DFT results

alpha-cristobalite SiO<sub>2</sub> (101) surface carrying 4.9 × 10¹⁴ single silanols/cm², band of the Si-O stretch of OH bonded to Si (the lower in wavenumber of 2 such; one mode per cell) at the reacting site after the step O-Ru(EtCp)* + N2H4 → O-Ru(NHNH2)* + EtCpH (earlier: Ru(EtCp)(dmpd) binds at O-H and loses dmpd as Hdmpd; dmpd = 2,4-dimethylpentadienyl), simulation cell of 1.6 nm² / rev-vdW-DF2 (remark: the product may have lower forms) / avg. bond length (stretching bonds) 1.642 Å
β-phase Si<sub>3</sub>N<sub>4</sub> (0001) surface with areal densities of 6.0 NH<sub>2</sub>/nm² and 6.0 NH/nm², band of the antisymmetric C-H stretch of CH3 bonded to O (4 modes per cell) at the reacting site after the step N-H* + SiPh(OMe)3 → N-SiPh(OMe)2* + MeOH, simulation cell of 1.5 nm² / GGA-PBEsol (remark: the product may have lower forms) / avg. bond length (stretching bonds) 1.106 Å